Crystal & Symmetry & Theory & Result \\
\hline
Tl₃Ba₂US₆ (thallium barium uranium sulfide) & #12 & r2SCAN+rVV10 shifted to the HSE06 gap & n$_∞$ 2.45; optical dielectric constant 5.99; real part of the complex refractive index at 589 nm 2.63; optical birefringence (λ → ∞) 0.072; 589 nm birefringence 0.104; direct absorption onset at α = 1 μm⁻¹ 2.84 eV \\
SrCa2BiN & P4/mmm & r2SCAN shifted to the HSE06 gap with spin–orbit coupling & n$_∞$ 3.15; optical dielectric constant 9.92; real part of the complex refractive index at 589 nm 3.34; optical birefringence (λ → ∞) 0.216; 589 nm birefringence 0.114; direct absorption onset at α = 1 μm⁻¹ 0.61 eV \\
Cs$_2$Cu$_3$ZrF$_{12}$ & R$\bar{3}$m & r2SCAN shifted to the HSE06 gap & n$_∞$ 1.48; optical dielectric constant 2.18; real part of the complex refractive index at 589 nm 1.49; optical birefringence (λ → ∞) 0.072; 589 nm birefringence 0.079; reciprocal dispersive power 63 \\
C$_{17}$H$_{18}$N$_2$O & P$\bar{1}$ & r2SCAN+rVV10 shifted to the HSE06 gap & n$_∞$ 1.82; optical dielectric constant 3.30; real part of the complex refractive index at 589 nm 1.89; optical birefringence (λ → ∞) 0.234; 589 nm birefringence 0.288; reciprocal dispersive power 15 \\
NaDy(SO$_4$)$_2$·H$_2$O & P3$_1$21 & r2SCAN shifted to the HSE06 gap & n$_∞$ 1.61; optical dielectric constant 2.59; real part of the complex refractive index at 589 nm 1.62; optical birefringence (λ → ∞) 0.037; 589 nm birefringence 0.039; reciprocal dispersive power 78 \\
Ag$_2$HgF$_8$ & P4/mcc & r2SCAN shifted to the HSE06 gap & n$_∞$ 1.84; optical dielectric constant 3.37; real part of the complex refractive index at 589 nm 1.92; optical birefringence (λ → ∞) 0.180; 589 nm birefringence 0.213; reciprocal dispersive power 13 \\
BiFe$_2$Si$_2$O$_9$ & P1 & r2SCAN+U+rVV10 shifted to the HSE06 gap & n$_∞$ 2.06; optical dielectric constant 4.25; real part of the complex refractive index at 589 nm 2.26; optical birefringence (λ → ∞) 0.269; 589 nm birefringence 0.481; direct absorption onset at α = 1 μm⁻¹ 2.28 eV \\
SrHI & P4/nmm & r2SCAN+rVV10 shifted to the HSE06 gap & n$_∞$ 2.02; optical dielectric constant 4.08; real part of the complex refractive index at 589 nm 2.08; optical birefringence (λ → ∞) 0.002; 589 nm birefringence 0.012; reciprocal dispersive power 23 \\